Computed values

YAg7Al5 (C2), substitutional Ga impurity at the Al site (next to 6 Ag and 4 Al), 1 in 10; HSE06; substitution energy E_sub: 0.07 eV
RbBS3 (P21/c), substitutional K impurity at the Rb site, 1 in 8; PBEsol (remark: doubtful: the cell isn't fully relaxed); substitution energy E_sub: 0.10 eV
Cu2Ga2STe3 (C2), substitutional Hg impurity at the Cu site, 1 in 8; PBEsol (remark: doubtful); substitution energy E_sub: 0.99 eV
Mg8LaZn4 (I4/mmm), substitutional Al impurity at the Zn site (site 1 of 2), 1 in 16; OFR2 (remark: doubtful: it includes the strain energy of another functional's geometry); substitution energy E_sub: -0.01 eV
Ga4PAsSb2 (I-4), S substituting for P, 1 in 4; PBEsol; substitution energy E_sub: 0.27 eV
WMoGeSi3 (P4/mmm), substitutional Ta impurity at the W site (next to 2 Ge and 8 Si), 1 in 8; r2SCAN+rVV10; substitution energy E_sub: -0.37 eV
ordered Sn0.125Ge0.75Si0.125 (I-4), substitutional As impurity at the Ge site (site 2 of 3), 1 in 24; PBEsol (remark: doubtful); substitution energy E_sub: 0.29 eV
ordered Zr0.5Ti0.5Au3 (C2/m), substitutional Na impurity at the Zr site, 1 in 4; PET-OMAD-S (machine-learned potential); substitution energy E_sub: 1.50 eV
Pd2InGa (P63/mmc), Sn substituting for In, 1 in 8; PBEsol; substitution energy E_sub: -0.23 eV
MgAg2SnTe4 (I-4), Ga substituting for Sn, 1 in 5; SCAN+rVV10 (remark: doubtful: it includes the strain energy of another functional's geometry); substitution energy E_sub: -0.14 eV
MgSn3 (I4/mmm), Ga substituting for Sn (site 2 of 2), 1 in 24; AM05 (remark: doubtful: it includes the strain energy of another functional's geometry); substitution energy E_sub: 0.01 eV
Cs2PdS2 (Immm), Cl substituting for S, 1 in 14; r2SCAN+D3(BJ)-ATM; substitution energy E_sub: -0.13 eV
Ga3AlSiO8 (Cm), substitutional Cl impurity at the O site (site 2 of 8), 1 in 16; HSE06 (remark: doubtful: it includes the strain energy of another functional's geometry); substitution energy E_sub: 6.37 eV
SnGe3S2Te2 (Pm), substitutional N impurity at the S site (5-fold site), 1 in 8; r2SCAN+SOC (remark: doubtful: it includes the strain energy of another functional's geometry); substitution energy E_sub: 1.70 eV
CaSnO3 (R-3), Nb substituting for Sn, 1 in 8; r2SCAN; substitution energy E_sub: -2.29 eV
C54 RuAl2, substitutional Cd impurity at the Ru site, 1 in 8; r2SCAN; substitution energy E_sub: 4.67 eV
PtCu3Zn4 (Pmma), substitutional Al impurity at the Zn site (site 2 of 2), 1 in 16; r2SCAN+SOC (remark: doubtful: it includes the strain energy of another functional's geometry); substitution energy E_sub: -0.52 eV
IrNiSe4 (C2/m), S substituting for Se (next to 2 Ir and 1 Ni), 1 in 24; HSE06+D3(BJ); substitution energy E_sub: -0.15 eV
ScPS4, substitutional Ti impurity at the Sc site in a sheet, 1 in 6; PET-OMat-S (machine-learned potential); substitution energy E_sub: 1.56 eV
La2Pt6PdB (R-3m), substitutional Y impurity at the La site, 1 in 8; HSE06 (remark: doubtful: it includes the strain energy of another functional's geometry); substitution energy E_sub: 0.13 eV
TaSi3C4 (P3m1), substitutional Mo impurity at the Si site (site 2 of 3), 1 in 12; PBEsol; substitution energy E_sub: 2.27 eV
Y3Rh2NiIn3 (P31m), substitutional Sc impurity at the Y site, 1 in 9; PBEsol; substitution energy E_sub: 0.23 eV
ZnO2 (Pa-3), substitutional Ge impurity at the Zn site, 1 in 8; HSE06; substitution energy E_sub: 2.41 eV
Mn3FeP2 (Pm), Cr substituting for Fe, 1 in 4; PET-OMat-S (machine-learned potential); substitution energy E_sub: 0.60 eV